[r2SCAN] Ta5C4 (I4/m), no spin: volume = 12.1 A^3/atom
[r2SCAN+rVV10] La₆Sn₃O₂ (I4/mmm, tetragonal): volume = 28.9 A^3/atom